formula  space group  system  functional  remark  result
Sr2AuHg3  Imm2  -  MACE-MPA-0 (machine-learned potential)  -  volume per atom 29 Å^3/atom
Zr3In2Ga  P4/mmm  -  r²SCAN  -  cell parameter a 3.116 Å; lattice constant c 12.88 Å; density 7.606 g cm⁻³; average nearest-neighbor distance 3.022 Å; shortest bond length from Ga to its first coordination sphere 2.928 Å; largest Ga–ligand distance in the first coordination shell 3.116 Å
ZrNi6Zn  P-6m2  -  SevenNet-l3i5 (machine-learned potential)  -  single-crystal elastic constant C44 49.92 GPa; VRH Poisson's ratio 0.371; speed of sound (longitudinal, polycrystalline) 5.434 km s⁻¹; transverse sound velocity vt of the polycrystalline aggregate 2.461 km s⁻¹; ΘD (elastic) 358.2 K
CsLiAgF6  P-31c  -  PET-MAD-S 1.6 (machine-learned potential)  without LO-TO splitting  highest Γ-point phonon frequency 546 1/cm
PtMoO4  P-1  -  PET-MAD-S 1.6 (machine-learned potential)  -  volume per atom 11 Å^3/atom
MgBi2O6  P42/mnm  -1.5% uniaxial strain along [110]  TM  -  volume per atom 13 Å^3/atom
SrPbCr2O8  I-4m2  -  HSE06  -  volume per atom 16 Å^3/atom
MgBeZn2Se4  C2  -  PBEsol  -  calculated Eg 2.0 eV
Zr6RuGa2  P-62m  -  PBEsol  -  formation energy per atom -0.5 eV/atom
MgZrCoIn  F-43m  -  LDA  -  bulk modulus B0 127 GPa
Cu3AsTe4  Pmn21  -0.75% biaxial strain in the (001) plane  r²SCAN  -  mean density of states in a window of roughly ±0.4 eV centred on EF 0.393 states/eV per atom; E_strain 1.214 meV/atom; average in-plane stress (tensile positive) -0.846 GPa
ZnCdMnNbO6  P1  spins alternating (010) planes  HSE06  doubtful: it includes the strain energy of another functional's geometry  total energy relative to the ferromagnetically initialized calculation -5.41 meV per Mn atom